Calculated properties

At the r2SCAN+U level, MgV3O7 (Pnma) shows a mean Bader atomic volume of magnesium of 5.1 Å3, a mean Bader atomic volume of vanadium of 8.0 Å3 and a mean Bader atomic volume of oxygen of 14.7 Å3. At the DFT-r2SCAN level, Zr2O(AsO4)2 (Cmce) shows a mean Bader atomic volume of zirconium of 10.0 Å3, a mean Bader atomic volume of arsenic of 7.8 Å3 and a mean Bader atomic volume of oxygen of 16.2 Å3. At the DFT-r2SCAN level, MoNi9Sn2 (P4/mmm) shows a mean Bader atomic volume of molybdenum of 12.9 Å3, a mean Bader atomic volume of nickel of 11.6 Å3 and a mean Bader atomic volume of tin of 14.9 Å3. According to r2SCAN+U, Sr4MnSn3O12 (Im-3m) has a mean Bader atomic volume of strontium of 16.2 Å3, a mean Bader atomic volume of manganese of 6.7 Å3, a mean Bader atomic volume of tin of 9.0 Å3 and a mean Bader atomic volume of oxygen of 13.1 Å3. At the DFT-r2SCAN level, ScFe2NiC (P4/mmm) shows a mean Bader atomic volume of scandium of 10.2 Å3, a mean Bader atomic volume of iron of 13.0 Å3, a mean Bader atomic volume of nickel of 13.3 Å3 and a mean Bader atomic volume of carbon of 9.4 Å3. According to DFT-r2SCAN, La3Zn2Sn (P-3m1) has a mean Bader atomic volume of lanthanum of 25.7 Å3, a mean Bader atomic volume of zinc of 27.2 Å3 and a mean Bader atomic volume of tin of 37.8 Å3. According to DFT-r2SCAN, YRhGe (Cmcm) has a mean Bader atomic volume of yttrium of 15.4 Å3, a mean Bader atomic volume of rhodium of 20.4 Å3 and a mean Bader atomic volume of germanium of 20.4 Å3. At the r2SCAN+rVV10 level, CsRb2PaS4 (C2/m) shows a mean Bader atomic volume of cesium of 35.7 Å3, a mean Bader atomic volume of rubidium of 28.9 Å3, a mean Bader atomic volume of protactinium of 19.4 Å3 and a mean Bader atomic volume of sulfur of 34.4 Å3. According to DFT-r2SCAN, Sc6Ru5Sn (Immm) has a mean Bader atomic volume of scandium of 10.3 Å3, a mean Bader atomic volume of ruthenium of 23.7 Å3 and a mean Bader atomic volume of tin of 25.8 Å3. According to DFT-r2SCAN, Y2IrGa2 (C2/m) has a mean Bader atomic volume of yttrium of 16.5 Å3, a mean Bader atomic volume of iridium of 27.4 Å3 and a mean Bader atomic volume of gallium of 22.6 Å3. At the DFT-r2SCAN level, Sc8Co2In (Imm2) shows a mean Bader atomic volume of scandium of 14.4 Å3, a mean Bader atomic volume of cobalt of 36.8 Å3 and a mean Bader atomic volume of indium of 40.6 Å3. According to DFT-r2SCAN, TiTa4W5 (P4/mmm) has a mean Bader atomic volume of titanium of 10.0 Å3, a mean Bader atomic volume of tantalum of 14.7 Å3 and a mean Bader atomic volume of tungsten of 19.5 Å3. According to r2SCAN+rVV10, Na2Se2 (P63/mmc) has a mean Bader atomic volume of sodium of 9.7 Å3 and a mean Bader atomic volume of selenium of 39.7 Å3. According to DFT-r2SCAN, La2Ti3O9 (P63/m) has a mean Bader atomic volume of lanthanum of 19.8 Å3, a mean Bader atomic volume of titanium of 8.4 Å3 and a mean Bader atomic volume of oxygen of 16.6 Å3. At the DFT-r2SCAN level, NaS2 (I-42d) shows a mean Bader atomic volume of sodium of 9.9 Å3 and a mean Bader atomic volume of sulfur of 28.9 Å3. At the DFT-r2SCAN level, Ca3Mg4In4 (Immm) shows a mean Bader atomic volume of calcium of 16.7 Å3, a mean Bader atomic volume of magnesium of 9.8 Å3 and a mean Bader atomic volume of indium of 52.0 Å3. According to r2SCAN+rVV10, Ba2MnInSe5 (Cmc21) has a mean Bader atomic volume of barium of 26.5 Å3, a mean Bader atomic volume of manganese of 13.8 Å3, a mean Bader atomic volume of indium of 17.8 Å3 and a mean Bader atomic volume of selenium of 34.1 Å3. According to DFT-r2SCAN, Na11Zn2O8 (Pmm2) has a mean Bader atomic volume of sodium of 9.1 Å3, a mean Bader atomic volume of zinc of 12.8 Å3 and a mean Bader atomic volume of oxygen of 20.5 Å3. At the DFT-r2SCAN level, Sc5Ir4In (P4/mmm) shows a mean Bader atomic volume of scandium of 10.2 Å3, a mean Bader atomic volume of iridium of 24.4 Å3 and a mean Bader atomic volume of indium of 30.4 Å3. At the DFT-r2SCAN level, Ti6Co5Rh (Immm) shows a mean Bader atomic volume of titanium of 9.9 Å3, a mean Bader atomic volume of cobalt of 16.7 Å3 and a mean Bader atomic volume of rhodium of 21.0 Å3. According to DFT-r2SCAN, YNi2Sn3 (I4/mmm) has a mean Bader atomic volume of yttrium of 16.7 Å3, a mean Bader atomic volume of nickel of 16.6 Å3 and a mean Bader atomic volume of tin of 24.4 Å3. At the DFT-r2SCAN level, Y2MgZrO6 (P21/c) shows a mean Bader atomic volume of yttrium of 12.5 Å3, a mean Bader atomic volume of magnesium of 4.6 Å3, a mean Bader atomic volume of zirconium of 9.7 Å3 and a mean Bader atomic volume of oxygen of 13.8 Å3. At the DFT-r2SCAN level, Ca2NiRh3Ge4 (P-4m2) shows a mean Bader atomic volume of calcium of 13.3 Å3, a mean Bader atomic volume of nickel of 15.0 Å3, a mean Bader atomic volume of rhodium of 21.3 Å3 and a mean Bader atomic volume of germanium of 17.5 Å3. At the DFT-r2SCAN level, DyAsO4 (I41/amd) shows a mean Bader atomic volume of dysprosium of 12.7 Å3, a mean Bader atomic volume of arsenic of 7.6 Å3 and a mean Bader atomic volume of oxygen of 14.5 Å3.